DFT results

* amorphous-phase InGaZnO4, In atom (bonded to 6 O; to 5 O without the defect; 2.51 Å from the defect) at interstitial H (charge -1; as a hydroxyl; nearest metals Ga at 2.4 Å, In at 2.5 Å, In at 2.7 Å, In at 2.9 Å and In at 3.1 Å): HSE06 on r²SCAN geometries (remark: such values missed their lab check, which had only other elements; a learned potential made the glass; metals trap two of the electrons, and in HSE06 such forms are almost never as stable as charge +1; includes a lasting rearrangement of the glass) QCC C_Q for In-115 269 MHz